1. TaV2C2 (space group Cmc21): SevenNet-l3i5 (machine-learned potential) mean atomic volume 10.7 Å³/atom